First-principles data

When a Te–B defect pair (TeSi–BSi) in Si (most stable configuration of each charge state) is calculated with HSE06 (remark: a charge isn't stable at this strain), the formation energy shift for q = 0 under -2% in-plane biaxial strain on (001), energetically preferred orientation is -124 meV and the formation energy shift for q = 0 under +2% in-plane biaxial strain on (001), energetically preferred orientation is 29 meV.